Crystal	Space group	Theory	Remark	ΔE_f [eV per atom]
rhombohedral ordered HgSe0.75Te0.25	R3m	LDA	-	-0.17
IrRuGe4	P4/mmm	PBEsol	-	-0.14
monoclinic Ga2CuAgSe2Te2	C2	MS2	doubtful: it includes the strain energy of another functional's geometry	-0.30
tetragonal SnCaO2S	P4mm	RPA@r2SCAN	-	-2.15
trigonal Zr2CN	P3m1	HSE06	-	-1.48
trigonal Ga2Ag2LaSr	P-3m1	SevenNet-l3i5 (machine-learned potential)	-	-0.44
monoclinic Nb2Ti2N3	C2/m	rSCAN	doubtful: it includes the strain energy of another functional's geometry	-1.51
orthorhombic CoCr3	Pmmm	RPA@PBEsol	doubtful: it includes the strain energy of another functional's geometry	0.25
trigonal Sn2Ir2Mg	P-3m1	MS0	-	-0.33
KMg4Sb3	R-3m	PET-MAD-S 1.6 (machine-learned potential)	-	-0.62
trigonal ordered Mg0.5Cd0.5S	P3m1	PBEsol	-	-1.03
WGeSi	Cmmm	MS0	-	-0.05